Computed values

We ran ωB97M(2)//PBE0-D3(BJ) on the gas-phase reaction B(OtBu)3 → B(OH)(OtBu)2 + Me2C=CH2 (remark: not checked against measurements) and found that its ΔH^‡(298 K), single step is 243.7 kJ/mol. We ran r²SCAN-D4//PBE0-D3(BJ) on the gas-phase reaction RuHF2 → RuF + HF (remark: not checked against measurements; the saddle lies below the separated products) and found that its ΔH^‡(298 K), single step is 151.5 kJ/mol. When the gas-phase reaction Ru(hfac)2 + H2O → Ru(OH)(hfac) + Hhfac (hfac: hexafluoroacetylacetonato) is calculated with r²SCAN-D4//PBE0-D3(BJ) (remark: not checked against measurements; the saddle lies below the separated products; a lower saddle may have been missed; the barrier from the reactants' complex may be much higher), the one-step barrier height in enthalpy at 298 K with respect to the free reactants is 101.0 kJ/mol. When the gas-phase reaction CoCp2 + Si(OH)4 → Co(OSi(OH)3)Cp + CpH (second reactant: a molecular model of a silanol, in a model with no Si-H; surface modeled: silica) is calculated with PW6B95-D3(BJ)//ωB97X-D3(BJ) (remark: not checked against measurements; part of the path wasn't followed, so the barrier may be higher), the enthalpy of activation at 298 K (doublet pathway, from separated reactants) is 90.6 kJ/mol. When the gas-phase abstraction Rh(acac)3 + OH → Rh(CH3C(O)CHC(CH2)O)(acac)2 + H2O (acac: acetylacetonate) is calculated with PBE0-D3(BJ)//ωB97X-D3(BJ) (remark: the same calculation in ωB97M-V missed its lab check on activation energies), the enthalpy of activation at 298 K (doublet pathway, from separated reactants) is -23.8 kJ/mol. When the gas-phase oxidative addition Rh(CH2CHCH2)(CO)2 + CH3CH2I → Rh(CH2CHCH2)(C2H5)I(CO)2 is calculated with PBE0-D3(BJ)//ωB97X-D3(BJ) (remark: the same calculation in ωB97M-V missed its lab check on activation energies; backside and radical paths weren't searched), the ΔH‡ (298 K, singlet path, vs. separated reactants) is 134.9 kJ/mol. When the gas-phase reaction BiH3 + H2O → BiH2(OH) + H2 is calculated with PBE0-D3(BJ) (remark: not checked against measurements; the barrier from the reactants' complex may be much higher), the one-step barrier height in enthalpy at 298 K with respect to the free reactants is 146.0 kJ/mol and the entropic term ΔS‡ of the one-step barrier at 298 K and 1 bar, measured from separated reactants is -130 J/(mol K). We ran CCSD(T)//PBE0-D3(BJ) on the gas-phase reaction SnMe3(NHEt) → SnHMe3 + HN=CHMe (remark: not checked against measurements) and found that its ΔH^‡(298 K), single step is 244.8 kJ/mol. When the gas-phase reaction Ti(iPr)4 → TiH(iPr)3 + propene is calculated with PBE0-D3(BJ) (remark: not checked against measurements; the saddle lies below the separated products), the ΔH^‡(298 K), single step is 122.5 kJ/mol and the molar entropy of activation for one step at 298 K and 1 bar is -14 J/(mol K). When the gas-phase protolysis WH2Cp2 + N2H4 → WH(NH2NH)Cp2 + H2 is calculated with r²SCAN-D4//ωB97X-D3(BJ) (remark: the same calculation in ωB97M-V missed its lab check on activation energies), the ΔH‡ (298 K, singlet path, vs. separated reactants) is 233.1 kJ/mol. We ran ωB97M(2)//PBE0-D3(BJ) on the gas-phase reaction Ti(NEt2)(OMe)3 → TiH(OMe)3 + EtN=CHMe (remark: not checked against measurements) and found that its ΔH^‡(298 K), single step is 172.5 kJ/mol. When the gas-phase reaction HfCp2Cl2 + Si(OH)2(OSiH3)2 → Hf(OSi(OH)(OSiH3)2)Cp2Cl + HCl (second reactant: a molecular model of a geminal silanol; surface modeled: silica) is calculated with ωB97M-V//ωB97X-D3(BJ) (remark: not checked against measurements; the saddle lies below the separated products), the ΔH‡ (298 K, singlet path, vs. separated reactants) is -14.8 kJ/mol.